First-principles data

Hole transport in Sr₂ZnZrS₅ [Cmc2₁, No. 36] was studied in HSE06 + spin-orbit coupling, where its highest power factor over relaxation time (600 K) equals 15 ×10¹⁰ W/(m K² s) and its highest power factor over relaxation time (900 K) equals 24 ×10¹⁰ W/(m K² s).
Within r2SCAN, TaNb₃Ir₄ [Pmma, No. 51] is found to have a field gradient's asymmetry (Ta) of 0.71.
Within r2SCAN with HSE06 band edges, Gd on Sr's site in Sr2GaGeN [P21/m] (site 2e at 0.2 0.25 0.97) (remark: further charges may be stable; 4f levels left out) is found to have a transition level above valence band (+1/0) of 0.47 eV and a transition level below conduction band (+1/0) of 0.02 eV.
Within r2SCAN, half-Heusler YNiSb is found to have an electron polaron mass of 0.74 m_e.
Within HSE06 + spin-orbit coupling, LiBeP [P4/nmm, No. 129] is found to have a undoped Seebeck coefficient (900 K) of -35 μV/K.
Within HSE06 + spin-orbit coupling, AlAsS₃ [C2/m, No. 12] is found to have a undoped carriers of each sign (900 K) of 1.3e+15 per cm³.
A niobium antisite on the magnesium site (Nb_Mg) in Mg₃Nb₂O₈ [Cmce, No. 64] (crystallographic site 4a located at 0, 0, 0) was studied in r2SCAN with HSE06 band edges, where its transition level above valence band (0/-1) equals 5.16 eV, its transition level below conduction band (0/-1) equals 0.96 eV, its transition level above valence band (-1/-2) equals 5.29 eV, its transition level below conduction band (-1/-2) equals 0.82 eV, its transition level above valence band (-2/-3) equals 5.82 eV and its transition level below conduction band (-2/-3) equals 0.29 eV.
Within r2SCAN+rVV10, La₆NiOs₂Br₃ [C2/m, No. 12] is found to have a field gradient Vzz (Os) of -16.3 ×10²¹ V/m² and a field gradient's asymmetry (Os) of 0.01.
Within r2SCAN, BaAuAl₂ [R3m, No. 160] is found to have a quadrupole coupling size (Au) of 351 MHz and a highest NQR line (Au) of 175 MHz.
Within r2SCAN, InAlO₃ [P6₃/mmc, No. 194] is found to have a hole polaron mass of 4.6 m_e.
Within r2SCAN+rVV10, HgZnSe₂ [P-4m2, No. 115] is found to have a rms displacement along one axis at 0 K (Hg) of 0.047 Å, a rms displacement along one axis at 0 K (Zn) of 0.051 Å and a rms displacement along one axis at 0 K (Se) of 0.045 Å.
Within r2SCAN+rVV10 with HSE06 band edges, I-43d Bi4Ge3O12(100) on Cm AlGa3N4(010) [wurtzite (11-20)] (remark: this method missed its lab check) is found to have a conduction offset (film less substrate) of -0.12 eV.
Within r2SCAN, a neutral neodymium vacancy (V_Nd) in NaNd(SO₄)₂ [P-1, No. 2] (in the neodymium-rich limit) is found to have a unrelaxed formation energy of 16.72 eV.
SrAgGa₂Ge [Imm2, No. 44] was studied in r2SCAN, where its universal anisotropy index equals 0.24.
MnPd4Pt [P2/m] was studied in r2SCAN, where its field gradient Vzz (Pt) equals 3.93 ×10²¹ V/m² and its field gradient's asymmetry (Pt) equals 0.72.
CsCuPaTe3 [Cmcm] was studied in r2SCAN+rVV10 shifted to the HSE06 gap, where its birefringence at 589 nm equals 0.367.